DFT results

Formula  Symmetry  Case  Method  Result
BaSrLuSi2O2S4F3  P-4m2  -  r2SCAN  formation energy -2.66 eV per atom
chalcopyrite InAlAs2  I-42d  -  r2SCAN+rVV10  shear modulus 36 GPa; Young's modulus 92 GPa
Sc4GeTe4  C2/m  -  r2SCAN+rVV10  bulk modulus 51 GPa
trigonal RhPt2SnBi2  P-3m1  -  r2SCAN+rVV10  computed band gap 0.00 eV
monoclinic NaLi2Sr2GaAs2Te2  P21/c  -  r2SCAN+rVV10  net magnetic moment 0.00 μB per atom
rhombohedral Ti4Mn2CoSn  R-3m  (01-12) surface  r2SCAN  surface energy 1.73 J/m²
Cs2HgSnS4  C2/m  -  HSE06  computed least direct gap 2.82 eV
Ga2Ge2AsTe  R-3m  -  r2SCAN+rVV10  volume 25.1 Å³ per atom
Pb5Ir3O14  R-3m  -  r2SCAN  net magnetic moment 0.00 μB per atom
cubic NiPdIn2  Fm-3m  -  r2SCAN  bulk modulus 135 GPa
cotunnite-type SnCl2  Pnma  (001) surface  r2SCAN+rVV10  surface energy 0.18 J/m²
rhombohedral Cs2TiW3O12  R3m  (11-20) surface  r2SCAN  ionization potential 7.56 eV